Computed values

With PBEsol, we obtain for trigonal Ti2ZrSe2Te4 (P3m1) (+1.6% equibiaxial strain in (0001)) a DOS near E_F (about ±0.2 eV) of 0.737 states/eV per atom.
With optB88-vdW, we obtain for HfNiGe (P4/nmm) a DOS near E_F (about ±0.2 eV) of 0.431 states/eV per atom.
With r2SCAN, we obtain for ScHfIrCo (F-43m) (-2% biaxial strain in the (110) plane) a DOS near E_F (about ±0.2 eV) of 0.311 states/eV per atom, an average Fermi velocity of 5.005 10⁵ m/s, a spin polarization around the Fermi energy of 68.20 % and a maximum local spin moment of 1.411 Bohr magnetons.
Calculations on trigonal ZrTiSe2Te2 (P3m1) (under 3 GPa) with HSE06+D3(BJ) yield a DOS near E_F (about ±0.2 eV) of 0.167 states/eV per atom.
With PBEsol, we obtain for monoclinic SrHg2InBi (C2/m) (-1% equibiaxial strain in (010)) (remark: doubtful) a DOS near E_F (about ±0.2 eV) of 0.236 states/eV per atom.
With HSE06, we obtain for tetragonal Pt5ZnSi (P4/mmm) (remark: doubtful) a DOS near E_F (about ±0.2 eV) of 0.411 states/eV per atom.
Calculations on rhombohedral Sc4CdCu2Zn (R-3m) ((0001)-plane biaxial strain: +1.5%, cell clamped out of plane) with BEEF-vdW yield a DOS near E_F (about ±0.2 eV) of 0.973 states/eV per atom.
As measured, CoPt3 (L1_2 ordered, Pm-3m) has an ordered moment of 1.64 μB (for Co, bulk, chemically ordered, polarized neutron scattering). Calculations on orthorhombic CoPt3 (Cmmm) with LDA yield a DOS near E_F (about ±0.2 eV) of 1.287 states/eV per atom, an average Fermi velocity of 3.421 10⁵ m/s, a spin polarization around the Fermi energy of -45.31 %, a shear modulus (VRH average) of 115.4 GPa, a polycrystalline Young's modulus (Hill) of 305.5 GPa and a maximum local spin moment of 1.943 Bohr magnetons.
Calculations on orthorhombic TiMoNiAl5 (Pmm2) with PBEsol yield a DOS near E_F (about ±0.2 eV) of 0.585 states/eV per atom.
Calculations on cubic IrAu7 (Fm-3m) with vdW-DF2 yield a DOS near E_F (about ±0.2 eV) of 0.572 states/eV per atom, a shear modulus (VRH average) of 14.86 GPa, a polycrystalline Young's modulus (Hill) of 42.60 GPa, a C11 of 115.0 GPa, a C12 of 102.0 GPa and a C44 of 25.56 GPa.
Calculations on tetragonal La2CoNiCu2Si4 (P4mm) (+3% equibiaxial strain in (110)) with rMS-RPBEl (remark: doubtful) yield a DOS near E_F (about ±0.2 eV) of 0.532 states/eV per atom.
Calculations on tetragonal SnAsO4 (I-4m2) with optB88-vdW yield a DOS near E_F (about ±0.2 eV) of 0.170 states/eV per atom.
With r2SCAN, we obtain for Ti3NbMn4 (Pmmm) (+4.5% shear strain between [010] and [100]) a DOS near E_F (about ±0.2 eV) of 0.955 states/eV per atom, an energy relative to the unstrained structure of 4.696 meV atom⁻¹ and a σ_shear of 2.529 GPa.
Calculations on Mn3Ir4Ga (Pmmm) (-2.4% biaxial strain in the (001) plane) with HSE06 yield a DOS near E_F (about ±0.2 eV) of 0.400 states/eV per atom, a spin polarization around the Fermi energy of 40.25 % and a maximum local spin moment of 3.875 Bohr magnetons.
With r2SCAN, we obtain for tetragonal RhPdNi2Si2 (P4mm) (fixed RhPdNi2Ge2 cell) a DOS near E_F (about ±0.2 eV) of 0.351 states/eV per atom.
With HSE06, we obtain for SrScNi2Ga2 (P-3m1) (on the lattice of SrScPt2Ga2) (remark: doubtful: a control may not isolate what it is meant to, or may not be quite as described) a DOS near E_F (about ±0.2 eV) of 0.435 states/eV per atom, a shear modulus (VRH average) of 30.29 GPa, a polycrystalline Young's modulus (Hill) of 75.57 GPa, a C11 of 122.4 GPa, a C12 of 36.57 GPa and a C13 of 17.65 GPa.